formula, space group, theory, remark, magnetization M [Bohr magnetons per atom]
Sr8Co3MnGa4As4O12, P-42m, PBEsol, -, 0.00
MgCoS2, Pmn21, r2SCAN+rVV10, -, 0.00
orthorhombic Fe5NiRh3Ga intermetallic, Amm2, r2SCAN, -, 1.84
SiO(SO3), P3m1, r2SCAN+rVV10, -, 0.00
Zr2SiO6, P21/c, r2SCAN, -, 0.00
monoclinic V2ZnSn2 intermetallic, Pm, r2SCAN, -, 0.01
orthorhombic InGaGeTe, Pmma, r2SCAN+rVV10, -, 0.00
La2Sc3Ni5, Pmm2, r2SCAN, -, 0.00
CuMnO2, C2/c, r2SCAN+U, -, 0.00
monoclinic cobalt antimonide Co3Sb4, C2/m, r2SCAN+rVV10, the magnetic order is undecided, 0.03
hexagonal magnesium scandium nitride Mg3ScN3, P63/mcm, r2SCAN, -, 0.00
triclinic gadolinium magnesium oxide Gd2Mg2O5, P-1, r2SCAN, the magnetic order is undecided, 0.00